DFT results

At the r2SCAN with HSE06 band edges level, Pd5In3 on InGaP2(110) (remark: this method failed its lab check) shows an electron barrier of 1.08 eV and a hole barrier of 0.65 eV.

At the r2SCAN with HSE06 band edges level, Rh2Si on α-Ga2O3(11-20) (remark: this method failed its lab check) shows an electron barrier of 0.80 eV and a hole barrier of 3.82 eV.

According to r2SCAN with HSE06 band edges, NbSn2 on a GaN(0001) substrate (remark: this method failed its lab check) has an electron barrier of 1.41 eV and a hole barrier of 1.74 eV.

At the r2SCAN with HSE06 band edges level, Sc3CoC4 on a BeTe(001) substrate (remark: this method failed its lab check) shows an electron barrier of 0.90 eV and a hole barrier of 1.51 eV.

At the r2SCAN+rVV10 with HSE06 band edges level, monolayer HfS2 contacted by TaC(100) (remark: this method failed a lab check: a barrier's change between two contacts, against spectra) shows an electron barrier of 0.262 eV and a hole barrier of 1.791 eV.

At the r2SCAN with hybrid band edges level, amorphous Zr0.6Tm0.4O1.8 on an InP substrate (remark: a learned potential made the glass; this method failed its lab check; 4f levels left out) shows an electron barrier of 2.304 eV and a hole barrier of 2.303 eV.

At the r2SCAN+rVV10 with HSE06 band edges level, Fm-3m Cu(100) on Cmc21 SrBi2Ta2O9(100) (remark: this method failed a lab check: a barrier's change between two metals on one substrate) shows an electron barrier of 0.73 eV and a hole barrier of 3.00 eV.

According to r2SCAN with HSE06 band edges, OsB2 on an AlN(0001) substrate (remark: this method failed its lab check) has an electron barrier of 2.96 eV and a hole barrier of 2.65 eV.

According to r2SCAN with HSE06 band edges, TaPd2 on 4H-SiC(0001) (remark: this method failed its lab check) has an electron barrier of 1.49 eV and a hole barrier of 1.65 eV.

At the r2SCAN with HSE06 band edges level, TaGe2 on a GaN(0001) substrate (remark: this method failed its lab check) shows an electron barrier of 1.33 eV and a hole barrier of 1.82 eV.

At the r2SCAN with HSE06 band edges level, La2Ni3 on a 6H-SiC(0001) substrate (remark: this method failed its lab check) shows an electron barrier of 0.95 eV and a hole barrier of 1.96 eV.

At the r2SCAN+rVV10 with HSE06 band edges level, Pm-3m LaCd(110) on P63cm YInO3(11-20) (remark: this method failed a lab check: a barrier's change between two metals on one substrate) shows an electron barrier of -0.13 eV and a hole barrier of 3.70 eV.